| Formula | Method | Remark | DC dielectric constant |
|---|---|---|---|
| amorphous silicon calcium oxide (Ca/(Si+Ca) = 0.2) | r2SCAN | a learned potential made the glass | 5.59 |
| amorphous tantalum yttrium titanium oxide (Y/(Ta+Y+Ti) = 0.35, Ti/(Ta+Y+Ti) = 0.06) | r2SCAN | a learned potential made the glass | 19.7 |
| amorphous In73Si21Ga6 oxide | r2SCAN | a learned potential made the glass | 13.2 |
| amorphous lanthanum yttrium tantalum oxide (Y/(La+Y+Ta) = 0.39, Ta/(La+Y+Ta) = 0.21) | r2SCAN | a learned potential made the glass | 22.3 |
| amorphous tantalum tungsten titanium oxide (W/(Ta+W+Ti) = 0.2, Ti/(Ta+W+Ti) = 0.08) | r2SCAN | a learned potential made the glass | 18.9 |
| amorphous tin indium germanium aluminum oxide (In/(Sn+In+Ge+Al) = 0.19, Ge/(Sn+In+Ge+Al) = 0.18, Al/(Sn+In+Ge+Al) = 0.08) | r2SCAN | a learned potential made the glass | 12.6 |
| amorphous In74Ga14Al6Ge6 oxide | r2SCAN | a learned potential made the glass | 14.5 |
| amorphous HfLaON (34.8 at.% Hf, 3.4 at.% La, 35.8 at.% O and 25.9 at.% N) | r2SCAN | a learned potential made the glass | 24.1 |
| amorphous lanthanum titanium zirconium scandium oxide (Ti/(La+Ti+Zr+Sc) = 0.23, Zr/(La+Ti+Zr+Sc) = 0.16, Sc/(La+Ti+Zr+Sc) = 0.12) | r2SCAN | a learned potential made the glass | 25.1 |
| amorphous zinc tin gallium indium oxide (Sn/(Zn+Sn+Ga+In) = 0.23, Ga/(Zn+Sn+Ga+In) = 0.22, In/(Zn+Sn+Ga+In) = 0.2) | r2SCAN | a learned potential made the glass | 15.2 |
| amorphous zirconium titanium tantalum oxide (Ti/(Zr+Ti+Ta) = 0.35, Ta/(Zr+Ti+Ta) = 0.23) | r2SCAN | a learned potential made the glass | 24.0 |
| amorphous tin zinc gallium aluminum oxide (Zn/(Sn+Zn+Ga+Al) = 0.2, Ga/(Sn+Zn+Ga+Al) = 0.14, Al/(Sn+Zn+Ga+Al) = 0.09) | r2SCAN | a learned potential made the glass | 13.4 |